Computed values

Compound, System, Theory, Remark, Result
the reaction Ru(acac)2(CO)2* → Ru(acac)2(CO)* + CO* on Ru(0001) precovered with 7.5 O per nm², "1.59 nm² cell, acac: acetylacetonate", r2SCAN+rVV10//rev-vdW-DF2, the same calculation in rev-vdW-DF2 missed its lab check on clean surfaces' barriers, "activation barrier from the adsorbed reactant 0.43 eV; energy of the transition state less that on the clean surface, both relative to the gas 1.21 eV"
the reaction Ir(MeCp)(chd)* → Ir(MeCp)* + chd* on Ir(111) precovered with 5.6 CO per nm², "1.61 nm² cell, chd: 1,3-cyclohexadiene", rev-vdW-DF2, "this method missed its lab check on clean surfaces' barriers; includes a transfer of charge that depends on the cell, and is probably overstated; DFT didn't follow the whole path", activation barrier from the adsorbed reactant 0.74 eV